{"formula": "film of Pm-3m PdCu3 (100) on Pm-3m CuAu3 (100)", "xc": "r²SCAN+rVV10", "work of separation [J/m²]": 3.28, "shortest distance across [Å]": 2.45, "contact potential [eV]": -0.237}
{"formula": "I4/mmm In(101) on R-3c Zr3O(0001)", "xc": "r²SCAN+rVV10", "work of separation [J/m²]": 3.11, "shortest distance across [Å]": 3.11, "contact potential [eV]": -0.415}
{"formula": "film of I-42d AgInS2 (110) on F-43m CdS (110)", "xc": "r²SCAN+rVV10", "work of separation [J/m²]": 1.08, "shortest distance across [Å]": 2.50, "interface dipole [eV]": 0.278}
{"formula": "film of F-43m InAs (110) on Ia-3 Gd2O3 (110)", "xc": "r²SCAN+rVV10", "work of separation [J/m²]": 0.670, "shortest distance across [Å]": 2.16, "interface dipole [eV]": 1.78}
{"formula": "film of I4/mmm XeF2 (101) on P4_2/mnm MgF2 (100), coincidence cell 2", "xc": "r²SCAN+rVV10", "work of separation [J/m²]": 0.367, "shortest distance across [Å]": 2.07, "interface dipole [eV]": -1.25}
{"formula": "film of Pm-3m RbCaF3 (100) on Ia-3 Lu2O3 (100)", "xc": "r²SCAN+rVV10", "work of separation [J/m²]": 1.72, "shortest distance across [Å]": 2.11, "interface dipole [eV]": -1.02}
{"formula": "film of Pm-3m ScF3 (110) on Pm-3m SrTiO3 (110), coincidence cell 2", "xc": "r²SCAN+rVV10", "work of separation [J/m²]": 2.17, "shortest distance across [Å]": 1.96, "interface dipole [eV]": 1.14}
{"formula": "Pnma BaCl2(001) on F-43m GaAs(111)A, fit 2", "xc": "r²SCAN+rVV10", "work of separation [J/m²]": 0.431, "shortest distance across [Å]": 2.49, "interface dipole [eV]": -0.715}
{"formula": "film of Fm-3m VH2 (111) on I4/mmm WSi2 (110)", "xc": "r²SCAN+rVV10", "work of separation [J/m²]": 2.70, "shortest distance across [Å]": 1.90, "contact potential [eV]": 0.236}
{"formula": "film of F-43m ZnS (110) on Pm-3m Sr3BiN (110)", "xc": "r²SCAN+rVV10", "work of separation [J/m²]": 0.745, "shortest distance across [Å]": 2.59, "interface dipole [eV]": 2.30}
{"formula": "film of I4/mmm Ba2ZrS4 (001) on F-43m ZnSe (100)", "xc": "r²SCAN+rVV10", "work of separation [J/m²]": 0.636, "shortest distance across [Å]": 2.29, "interface dipole [eV]": -1.76}
{"formula": "film of Pm-3m TmAu (111) on R-3m As (0001)", "xc": "r²SCAN+rVV10", "work of separation [J/m²]": 2.12, "shortest distance across [Å]": 2.68, "contact potential [eV]": -1.72}
{"formula": "film of Pm-3m VTc (100) on P6_3/mmc Ru (10-10), coincidence cell 2", "xc": "r²SCAN+rVV10", "work of separation [J/m²]": 5.76, "shortest distance across [Å]": 2.17, "contact potential [eV]": -0.839}
{"formula": "interface between Cd (0001) and TiAl-terminated Ti3AlN (111)", "xc": "r²SCAN+rVV10", "work of separation [J/m²]": 2.34, "work of adhesion (at most twice the metal's surface energy) [J/m²]": 0.919, "contact angle [degrees]": 0, "spacing [Å]": 2.30}
{"formula": "Au(111) on HfO2(−111) (baddeleyite structure)", "xc": "r²SCAN+rVV10", "remark": "this method failed a lab check: a work of adhesion's change between two substrates", "work of separation [J/m²]": 0.770, "work of adhesion (at most twice the metal's surface energy) [J/m²]": 0.774, "contact angle [degrees]": 112}
{"formula": "film of Im-3m Na (111) on P6/mmm ThIr5 (10-10)", "xc": "r²SCAN+rVV10", "work of separation [J/m²]": 1.87, "shortest distance across [Å]": 2.82, "contact potential [eV]": -2.98}
{"formula": "film of Pmmn TaNi3 (100) on Fm-3m Cu (111)", "xc": "r²SCAN+rVV10", "work of separation [J/m²]": 4.35, "shortest distance across [Å]": 2.50, "contact potential [eV]": 0.0185}
{"formula": "Fm-3m Ir(100) on P4/nmm CaHCl(001), fit 2", "xc": "r²SCAN+rVV10", "remark": "this method failed a lab check: work of separation", "work of separation [J/m²]": 0.557}
{"formula": "film of Pm-3m SrTiO3 (100) on Fm-3m MgO (100)", "xc": "r²SCAN+rVV10", "work of separation [J/m²]": 0.751, "shortest distance across [Å]": 1.93, "interface dipole [eV]": 0.407}
{"formula": "I-4 Ti3Ge(110) on C2/c Ta6S(100), fit 2", "xc": "r²SCAN+rVV10", "work of separation [J/m²]": 4.08, "shortest distance across [Å]": 2.40, "contact potential [eV]": -0.106}
{"formula": "film of I4_1/a BaWO4 (001) on Pnma CaTiO3 (010)", "xc": "r²SCAN+rVV10", "work of separation [J/m²]": 1.36, "shortest distance across [Å]": 2.16, "interface dipole [eV]": -0.554}
{"formula": "film of R-3m CdCN2 (01-12) on Fm-3m SrO (100)", "xc": "r²SCAN+rVV10", "work of separation [J/m²]": 0.575, "shortest distance across [Å]": 2.28, "interface dipole [eV]": 1.18}
{"formula": "film of R-3m CaCN2 (01-12) on Fm-3m KCl (100)", "xc": "r²SCAN+rVV10", "work of separation [J/m²]": 0.281, "shortest distance across [Å]": 2.87, "interface dipole [eV]": 0.635}
{"formula": "P212121 BaGeO3(001) on I4/mmm Ba2ZrO4(001)", "xc": "r²SCAN+rVV10", "work of separation [J/m²]": 0.549, "shortest distance across [Å]": 2.62, "interface dipole [eV]": 0.384}
{"formula": "film of P4_2/ncm AuBr (001) on P6_3/mmc MoTe2 (0001)", "xc": "r²SCAN+rVV10", "work of separation [J/m²]": 0.233, "shortest distance across [Å]": 3.75, "interface dipole [eV]": -0.0554}
{"formula": "I41/amd Sn(110) on I4/mmm Mn2Au(001)", "xc": "r²SCAN+rVV10", "work of separation [J/m²]": 2.52, "shortest distance across [Å]": 2.81, "contact potential [eV]": 0.537}
{"formula": "film of Pbam Y4C5 (010) on F-43m InP (110)", "xc": "r²SCAN+rVV10", "remark": "this method failed a lab check: work of separation", "work of separation [J/m²]": 1.43}
{"formula": "CuInP2Se6 (2L)", "xc": "r²SCAN+rVV10", "remark": "this method failed a lab check: work of separation", "work of separation [J/m²]": 0.292}
{"formula": "film of Fm-3m Ni (110) on Pnnm PtGe2 (110)", "xc": "r²SCAN+rVV10", "work of separation [J/m²]": 3.33, "shortest distance across [Å]": 2.28, "contact potential [eV]": -0.144}
{"formula": "P-3m1 La2O3(0001) on R-3m SrCN2(11-20)", "xc": "r²SCAN+rVV10", "work of separation [J/m²]": 0.751, "shortest distance across [Å]": 2.41, "interface dipole [eV]": 1.42}
{"formula": "film of Pnma Sb2S3 (100) on R-3m Cs2O (0001)", "xc": "r²SCAN+rVV10", "work of separation [J/m²]": 0.331, "shortest distance across [Å]": 3.52, "interface dipole [eV]": 2.22}
{"formula": "film of Fm-3m ZrO2 (110) on Pmc2_1 AlGaN2 (100) [wurtzite (11-20)]", "xc": "r²SCAN+rVV10", "work of separation [J/m²]": 2.08, "shortest distance across [Å]": 1.76, "interface dipole [eV]": -1.77}